WS₂, freestanding sheet, 2L, θ = 180°, S atop W
functional: optB88-vdW
E_vac − E_CBM: 4.14 eV